In6Te2Se3S (space group Cm) by MACE-MPA-0+D3(BJ) (machine-learned potential) -> mean atomic volume 31.4 Å^3/atom
TaNb2P3 (space group P2/m) by PET-OMat-S (machine-learned potential) -> mean atomic volume 16.5 Å^3/atom